{"formula": "Al2Fe5Cr", "sg": "No. 139", "case": "-1.2% uniaxial strain parallel to [001]", "xc": "DFT-PBEsol", "mean transverse strain [%]": 0.439}
{"formula": "Sc2YS3", "sg": "No. 164", "case": "-2% uniaxial strain parallel to [11-20]", "xc": "DFT (r2SCAN)", "mean transverse strain [%]": 0.669}
{"formula": "VRb2Br5", "sg": "No. 107", "case": "-2.4% uniaxial strain parallel to [001]", "xc": "DFT (r2SCAN)", "mean transverse strain [%]": 0.917}
{"formula": "Cs4K2SbP", "sg": "P-6m2", "case": "-1% uniaxial strain along [0001]", "xc": "hybrid DFT (HSE06)", "mean transverse strain [%]": 0.200}
{"formula": "Hf3MgN4", "sg": "No. 139", "case": "+2.25% uniaxial strain parallel to [001]", "xc": "DFT (r2SCAN)", "mean transverse strain [%]": -0.357}
{"formula": "HfCrN", "sg": "P4/nmm", "case": "+2% uniaxial strain along [001]", "xc": "DFT (r2SCAN)", "mean transverse strain [%]": -0.371}
{"formula": "ScY3O6", "sg": "No. 146", "case": "-1.6% uniaxial strain parallel to [0001]", "xc": "hybrid DFT (HSE06)", "mean transverse strain [%]": 0.361}
{"formula": "CdYbLi", "sg": "No. 187", "case": "-1.5% uniaxial strain parallel to [11-20]", "xc": "DFT (r2SCAN)", "mean transverse strain [%]": 0.508}
{"formula": "Al3Fe4Mn", "sg": "No. 123", "case": "+1% uniaxial strain parallel to [001]", "xc": "DFT-PBEsol", "mean transverse strain [%]": -0.328}
{"formula": "Pd4RuFe3Sc8", "sg": "No. 139", "case": "-0.5% uniaxial strain parallel to [001]", "xc": "DFT (r2SCAN)", "mean transverse strain [%]": 0.130}
{"formula": "4H-tin disulfide", "case": "-1% uniaxial strain parallel to [11-20]", "xc": "HSE06+D3", "mean transverse strain [%]": 0.260}
{"formula": "AlB4Sb3As2", "sg": "No. 160", "case": "+2.25% uniaxial strain parallel to [11-20]", "xc": "DFT-PBEsol", "remark": "doubtful: the cells may differ in a second way, such as a distortion that only some of them made, so their differences needn't come from the stated change", "mean transverse strain [%]": -0.442}
{"formula": "Cr6ZrGe6", "sg": "No. 191", "case": "-1.5% uniaxial strain parallel to [0001]", "xc": "DFT (r2SCAN)", "mean transverse strain [%]": 0.327}
{"formula": "Hf4Co2Cu", "sg": "R-3m", "case": "+2.4% uniaxial strain along [0001]", "xc": "DFT (r2SCAN)", "mean transverse strain [%]": -0.845}
{"formula": "europium hydride chloride", "sg": "No. 129", "case": "+1% uniaxial strain parallel to [110]", "xc": "DFT-PBEsol", "mean transverse strain [%]": -0.232}
{"formula": "lanthanum lutetium oxide", "sg": "No. 156", "case": "+0.75% uniaxial strain parallel to [11-20]", "xc": "DFT-PBEsol", "mean transverse strain [%]": -0.338}
{"formula": "Al2Ni4IrRuC", "sg": "No. 123", "case": "+3.6% uniaxial strain parallel to [110]", "xc": "DFT (r2SCAN)", "mean transverse strain [%]": -1.323}
{"formula": "Y2Co6Al3B", "sg": "P-6m2", "case": "-2% uniaxial strain along [0001]", "xc": "DFT-PBEsol", "mean transverse strain [%]": 0.836}
{"formula": "Al3Ga2InAs6", "sg": "No. 156", "case": "+0.8% uniaxial strain parallel to [11-20]", "xc": "hybrid DFT (HSE06)", "mean transverse strain [%]": 0.022}
{"formula": "Ni6Ti4ScMg", "sg": "No. 139", "case": "-2.4% uniaxial strain parallel to [110]", "xc": "DFT (r2SCAN)", "mean transverse strain [%]": 0.882}
{"formula": "LuY3La2O9", "sg": "No. 156", "case": "-3.6% uniaxial strain parallel to [0001]", "xc": "DFT (r2SCAN)", "mean transverse strain [%]": 0.980}
{"formula": "RuNiF6", "sg": "No. 149", "case": "-3% uniaxial strain parallel to [1-100]", "xc": "DFT (r2SCAN)", "mean transverse strain [%]": 0.897}
{"formula": "W3TaS7Te", "sg": "No. 156", "case": "+1.5% uniaxial strain parallel to [11-20]", "xc": "r2SCAN+D3(BJ)", "mean transverse strain [%]": -0.286}
{"formula": "PtCo4Fe5", "sg": "No. 123", "case": "+2.4% uniaxial strain parallel to [001]", "xc": "DFT-PBEsol", "mean transverse strain [%]": -0.992}